DFT results

Q: What does HSE06 hybrid DFT give for boron replacing silicon paired with phosphorus replacing silicon in α-quartz SiO₂ in P3₂21, trigonal (charge -1, spin 1/2, about C1 symmetry, nucleus: O with 1 B at 1.49 Å and 1 P at 1.60 Å, 1.6 Å from the atom with the most spin) (remark: this charge is never the stable one)?
A: The ¹⁷O Fermi contact term is -92.4 MHz, the axial component of the ¹⁷O hyperfine tensor, (A∥ − A_iso)/2 is -35.0 MHz, the ¹⁷O quadrupole coupling constant is -6.75 MHz, the electric field gradient asymmetry parameter is 0.47, the site spin magnetisation (Voronoi-cell integration) is 0.189 electrons and the site-projected net spin of s character (PAW sphere) is 0.011 electrons.